Computed values

Q: What does HSE06 + SOC give for Zn0.0625Cd0.9375Se/Cd0.3125Mg0.6875Se on Zn0.375Cd0.625Se(001)?
A: The conduction band offset of Cd0.3125Mg0.6875Se with respect to Zn0.0625Cd0.9375Se is 0.773 eV, the valence band offset of Zn0.0625Cd0.9375Se with respect to Cd0.3125Mg0.6875Se is 0.552 eV, the computed energy gap of Zn0.0625Cd0.9375Se is 1.38 eV and the computed energy gap of Cd0.3125Mg0.6875Se is 2.70 eV.

Task: estimate the r2SCAN+rVV10 result for Ag(111) on BaWO4(001) (scheelite structure) (remark: this method failed a lab check: a work of adhesion's change between two substrates).
Answer: ideal work of separation 0.490 J/m2, work of adhesion (capped at twice the metal surface energy) 0.494 J/m2 and Young's contact angle 127 °

Q: What does r2SCAN+rVV10 give for a B6P(10-11) (R-3m)/TiPtGe(110) (F-43m) stack?
A: The ideal work of separation is 2.90 J/m2, the shortest nearest-neighbour distance across the interface is 2.20 angstrom and the interface dipole Δ is 0.989 eV.

Task: estimate the r2SCAN+rVV10 result for a PbSe(100) (Fm-3m)/CaSe(100) (Fm-3m) stack.
Answer: ideal work of separation 0.924 J/m2, shortest nearest-neighbour distance across the interface 2.97 angstrom and interface dipole Δ 0.574 eV

Q: What does r2SCAN+rVV10 with HSE06 band edges give for Na2S(111) (Fm-3m) on a MgAl2C2(0001) (P-3m1) substrate?
A: The valence band offset of Na2S with respect to MgAl2C2 is -1.18 eV and the conduction band offset of Na2S with respect to MgAl2C2 is -0.118 eV.

Task: estimate the HSE06 + SOC result for the GaAs/Al0.375Ga0.625As0.4375P0.5625 interface grown on GaAs(001).
Answer: conduction band offset of Al0.375Ga0.625As0.4375P0.5625 with respect to GaAs 0.153 eV, valence band offset of GaAs with respect to Al0.375Ga0.625As0.4375P0.5625 0.377 eV, computed energy gap of GaAs 1.30 eV and computed energy gap of Al0.375Ga0.625As0.4375P0.5625 1.83 eV

Q: What does r2SCAN+rVV10 give for a MgPd(111) (Pm-3m)/VB2(10-11) (P6/mmm) stack?
A: The ideal work of separation is 2.66 J/m2, the shortest nearest-neighbour distance across the interface is 2.12 angstrom and the Φ(MgPd) − Φ(VB2) is -0.330 eV.

Q: What does r2SCAN+rVV10 with HSE06 band edges give for SrO(100) (Fm-3m) on a TbN(100) (Fm-3m) substrate (remark: 4f levels left out)?
A: The valence band offset of SrO with respect to TbN is -2.70 eV and the conduction band offset of SrO with respect to TbN is 1.35 eV.